Simulation summary

Compound; System; Theory; Result
GaN (wurtzite), B content 16.7% of cation sites; fully relaxed, single Ga40B8N48 SQS; r2SCAN+rVV10; "CN_eff(Ga) 4.0; mean interatomic distance from Ga to its bonded neighbors 1.934 Å; CN_eff(B) 3.8; mean interatomic distance from B to its bonded neighbors 1.624 Å; CN_eff(N) 3.4; mean interatomic distance from N to its bonded neighbors 1.828 Å"
intermediate in the aqueous cleavage of the Si-H bond of Si(OSiH3)(SiH3)(OH)-H (a cluster model of silicon with oxygen) by F⁻; "3 further explicit waters, etchant at 1 mol/L, associative path; at this point: adduct"; ωB97M-V/SMD//B3LYP-D4; "WBI of the Si–H bond to the leaving group 0.83; q_IAO(central Si) 1.28 e; IAO charge on the leaving H -0.23 e; Si-F WBO (newly formed bond) 0.44"